trigonal PrZn2P2 in P-3m1, (10-13) surface by r2SCAN meta-GGA → work function Φ 3.85 eV
ilmenite-type zinc metastannate, temperature: 300, mass of: Zn, mass: 45.0 by Boltzmann equation in the hybrid HSE06, with Zn's mass set to 45 → proportion of lattice thermal conductivity due to interband phonon tunnelling at room temperature (Boltzmann transport, HSE06, modified mass for one element) 5.47 %, four-phonon scattering fraction for heat-carrying phonons at room temperature (BTE, HSE06, one element's mass changed) 12.8 %, median mean free path for heat conduction at room temperature from the phonon Boltzmann equation with HSE06 and a modified mass for one element 41.1 nm, a-axis lattice thermal conductivity at room temperature (BTE, HSE06, atomic mass of one element modified) 7.71 W/mK, HSE06 phonon thermal conductivity in the b direction at room temperature from Boltzmann transport theory with one element's mass artificially altered 7.71 W/mK, lattice thermal conductivity along the c axis at room temperature (BTE, HSE06) with the atomic mass of one element altered 5.47 W/mK
triclinic Cu3In3O8 in P-1 by r2SCAN+rVV10 → E_f -1.15 eV per atom
tetragonal BaSrZn in P4/nmm by r2SCAN with the coupling to phonons → Sommerfeld coefficient γ (r2SCAN, SOC-corrected where applicable) 8.87 mJ/(mol K²)
tetragonal Pb3Sn in P-4m2, (100) surface by r2SCAN meta-GGA → surface energy γ 0.41 J m-2
rhombohedral Sb2Te2S in R-3m by HSE06 hybrid DFT → computed minimum direct band gap 0.46 eV
tetragonal TaNi4P2 in P42/mnm by r2SCAN meta-GGA → volumetric mass density 9.86 g/cm^3, decomposition energy (negative if stable) 3 meV/atom, crystal binding energy relative to isolated atoms 5.34 eV per atom, DOS at E_F 0.62 per eV per atom
vanadium aluminum carbide MAX phase in P63/mmc, (10-10) surface by r2SCAN meta-GGA → surface energy γ 2.31 J m-2
tetragonal BaLa2PtO5 in P4/mbm by r2SCAN meta-GGA → net spin moment 0.00 μB per atom
CuZn7 in Fm-3m by r2SCAN meta-GGA → bulk modulus 99 GPa
tetragonal AgHg2AlS4 in I-4 by HSE06 hybrid DFT → computed bandgap 1.50 eV
tetragonal ordered Mg0.25Hg0.75S in I-42m by HSE06 hybrid DFT → computed minimum direct band gap 1.37 eV
Bi4Te2Se in R-3m by r2SCAN+D4, with independent particles → extinction coefficient k of the film at 248 nm 2.19, film refractive index at 248 nm 0.72
Li2ZrWO6 in R3, (11-26) surface by DFT (PBEsol) → surface energy γ 1.26 J m-2
orthorhombic Mg2CdS3 in Fdd2 by r2SCAN+rVV10 (remark: without LO-TO splitting) → highest optical phonon frequency at Γ 388 cm⁻¹
MgCdSi2As4 in I-4 by HSE06 hybrid DFT → computed bandgap 1.88 eV
monoclinic LuYO2(O2) in Cm, (11-1) surface by r2SCAN+rVV10 → surface energy γ 1.21 J m-2
SrNi2F6 in P-31m, temperature: 300 by HSE06 hybrid DFT (remark: without scattering by spins) → phonon thermal conductivity in the direction of highest conductivity at room temperature from HSE06 Boltzmann transport calculations 5.52 W/mK, average lattice thermal conductivity without isotope scattering at room temperature from the Boltzmann transport equation using HSE06 5.03 W/mK, lattice contribution to the a-axis thermal conductivity at room temperature (HSE06 + BTE) 5.52 W/mK, lattice thermal conductivity along the b axis at room temperature from the Boltzmann transport equation with HSE06 5.52 W/mK, phonon thermal conductivity along c at room temperature from Boltzmann transport calculations with the HSE06 hybrid functional 3.99 W/mK
orthorhombic Mg3MoN4 in Pmn21 by HSE06 with spin-orbit coupling where it matters, over all directions → average electron effective mass 3.51 m_0
monoclinic Mg6SeS5 in C2/m by r2SCAN meta-GGA → bulk modulus 77 GPa
β-boron oxide by r2SCAN meta-GGA → rigidity modulus 171 GPa, E-modulus 386 GPa; vs observed: B2O3 (amorphous, glass): shear modulus = 6.7 GPa (ultrasonic), Young's modulus = 17.4 GPa (ultrasonic)
hexagonal HfZnGa in P-6m2, gap: HSE06, wavelength: 365, period: 100, width: 30, height: 150 by PBEsol, with independent particles → film refractive index at 365 nm 3.55, extinction coefficient k of the film at 365 nm 2.91
hexagonal gadolinium indate by derived from displacements and Berry phases for the dielectric response (r2SCAN) → lowest polar phonon frequency 115 cm⁻¹
LuN in Fm-3m, temperature: 300 by PET-MAD, anharmonic (SCPH), static frequency at 300 K, on a structure that the potential relaxed and DFT didn't → static SCPH frequency of the lowest zone-center optical mode at room temperature using an MLIP 320 cm⁻¹
monoclinic Na5SiAs3 in P21/c by perturbation theory (r2SCAN) → ε_∞ (AMSET input) 7.2
rhombohedral Pb3Bi2Se6 in R-3m by vdW-DF3-opt2 → E_f -0.47 eV per atom
cubic CuTi4Se8 in F-43m by r2SCAN+rVV10 (remark: the magnetic order is undecided) → largest atom-resolved magnetic moment 0.13 Bohr magnetons, saturation magnetic polarisation J_s 0.02 T, Fermi-level spin polarization magnitude 44 %, energetic preference for ferromagnetism over the lowest-lying alternative ordering 0.0 meV per magnetic atom
tetragonal MnCo5Ga2 in I4/mmm by r2SCAN, with independent particles → extinction coefficient k of the film at 193 nm 2.01, film refractive index at 193 nm 1.94
Zr3NbC in C2/m, (010) surface by r2SCAN meta-GGA → work function Φ 3.90 eV
monoclinic Li4Cr5Ti3O16 in Cm by r2SCAN+U → phonon mean free path at 50% cumulative lattice thermal conductivity at room temperature (BTE, r2SCAN+U) 42.8 nm, four-phonon contribution to the total scattering rate of heat-carrying phonons at room temperature (BTE, r2SCAN+U) 10.5 %
tetragonal PbAl2S4 in I422 by a fit to the RPA's screening (on r2SCAN's bands) → screening wavenumber 1.20 Å⁻¹
orthorhombic Cr2AlB2 in Cmmm by r2SCAN meta-GGA → largest atom-resolved magnetic moment 0.75 Bohr magnetons, saturation magnetic polarisation J_s 0.00 T, Fermi-level spin polarization magnitude 0.00 %, energetic preference for ferromagnetism over the lowest-lying alternative ordering -5 meV per magnetic atom